- O vacancy near the interface of monoclinic-phase HfO2(001) on an amorphous SiO2 layer, 0.6 Å into the amorphous SiO2 from interface 1, at a site bonded to 1 Hf + 1 Si: HSE06 (remark: one site in one model; this method missed its lab check; includes rebonding) vertical trap level, charge -1 to 0, above the monoclinic HfO2 valence band edge 4.45 eV, energy gained by relaxing the defect in charge state 0 from the geometry of charge state -1 1.09 eV, configuration-coordinate difference ΔQ between the 0 and -1 charge states 8.0 amu^½ Å